Computed values

Crystal; Space group; Functional; Result
trigonal Ca3Ag2Zn2Sb4; P-3m1, no. 164; HSE; calculated electronic band gap Eg with SOC included 0.00 eV
orthorhombic Ti12InSn3; Pmmm, no. 47; r²SCAN; DOS at the Fermi level 0.60 per eV per atom
V2Rh3Ir3; Pm; r²SCAN; DOS at the Fermi level 0.44 per eV per atom
tetragonal Ca2ScAg2; P4/mbm, no. 127; r²SCAN; "mean Bader charge on calcium atoms 1.33 e; mean Bader charge on scandium atoms 0.72 e; mean Bader charge on silver atoms -1.68 e"
tetragonal beryllium telluride; P42/mnm, no. 136; r²SCAN; "second-order elastic constant C11 74.2 GPa; second-order elastic constant C12 47.7 GPa; second-order elastic constant C13 30.4 GPa; second-order elastic constant C33 121 GPa; second-order elastic constant C44 35.0 GPa; second-order elastic constant C66 20.1 GPa"
tetragonal Ba2PdAu3In4; P-4m2, no. 115; r²SCAN; "imaginary part of the interband dielectric function at 0.5 eV 73; imaginary part of the interband dielectric function at 0.75 eV 45; imaginary part of the interband dielectric function at 1 eV 35; imaginary part of the interband dielectric function at 1.25 eV 30; imaginary part of the interband dielectric function at 1.5 eV 25; imaginary part of the interband dielectric function at 2 eV 14"
Rb2CuVTe4; Fddd; r2SCAN+rVV10; calculated E_gap 0.83 eV
Cs3PtO4; I4/mmm; r²SCAN; cell volume per atom 23.0 Å3/atom